Simulation summary

## ordered PbS$_{0.2}$Se$_{0.4}$Te$_{0.4}$ (space group R3m)
DFT (r2SCAN) results
density: 7.955 g/cc
mean nearest-neighbor separation: 3.110 Å
cell length a: 4.441 Å
cell length c: 108.6 Å

## BiIn$_{2}$Ni$_{2}$Au$_{2}$Sb (space group Pm)
DFT (r2SCAN) results
volume per atom: 20.6 A^3/atom

## lithium aluminum selenide (space group I$\bar{4}$2d), -2.4% [100] uniaxial strain
PET-OMAD-S (machine-learned potential) results
volume per atom: 22.7 A^3/atom

## Al$_{2}$HfF$_{8}$ (space group C2/m), -1% equibiaxial strain in (010)
DFT-PBEsol results
remark: doubtful
conduction-band effective mass: 4.73 m₀

## In$_{2}$Cu$_{9}$Ge (space group P4/mmm), +2% equibiaxial strain in (110)
DFT (r2SCAN) results
computed band gap E$_{g}$: 0.00 eV

## AlMnB (space group C2/m), +3.6% equibiaxial strain in (001)
DFT (r2SCAN) results
cell length a: 7.802 Å
b: 3.033 Å
cell length c: 5.445 Å
density: 4.782 g/cc
mean nearest-neighbor separation: 1.990 Å
minimum first-shell coordination distance d$_{min}$ of Al: 2.183 Å

## Sn$_{3}$Ag$_{4}$Se$_{8}$ (space group R$\bar{3}$m)
DFT-PBEsol results
electronic density of states near the Fermi level (within about 0.4 eV): 0.305 states/eV per atom

## InTlF6 (space group P3)
DFT (r2SCAN) results
remark: doubtful: it relaxed to a cell whose proportions differ from the given one's by over 8%
formation energy: -2.39 eV atom⁻¹